First-principles data

According to PBEsol, ordered AgBTe0.5SSe0.5 (C2, No. 5) has a low-frequency dielectric constant of 13.
At the HSE06 level, Fe4Nb5Pd2Ti (I4/mmm, No. 139) (remark: doubtful: the cells may be in different spin or electronic states, so their differences needn't come from the stated change) shows a formation energy referenced to the P4/mmm phases of Ti3Fe2Pd and Nb3Fe2Pd of 156.0 meV/atom.
At the PET-OMat-S (machine-learned potential) level, MnCu4In (F-43m) shows a volume per atom of 14 A^3/atom.
According to PBEsol, CsI3Rb2 (P-3m1, No. 164) has an incompressibility of 11 GPa.
At the MACE-MPA-0 (machine-learned potential) level, ClCs2HO (P21/m, No. 11) shows a lowest optical phonon frequency at Γ (imaginary shown as negative) of 37.75 cm-1.
According to PBEsol, MgBe2Zn2Te5 (R3m) (remark: without LO-TO splitting) has a maximum zone-center phonon frequency (no LO-TO splitting) of 482 cm-1.
At the PET-OMAD-S (machine-learned potential) level, CuYIn (P63/mmc) shows a formation enthalpy of -0.4 eV atom⁻¹.
At the mBEEF level, ordered Zr0.5Ti0.5V2 (F-43m, No. 216) shows a density of states N(E) averaged over approximately EF ± 0.2 eV of 2.025 states/eV per atom.